Simulation summary

cubic ZrRu3C (space group Pm-3m), Na_{Zr}, 1/8 substitution
functional: DFT (PBEsol)
density of states N(E) averaged over approximately EF ± 0.4 eV: 0.413 states/eV per atom

tetragonal PdAu12Ag3 (space group P4/mmm), neutral H_{i}, relative to the pure elements, supercell of 32 atoms
functional: DFT (r2SCAN)
E_f: 0.66 eV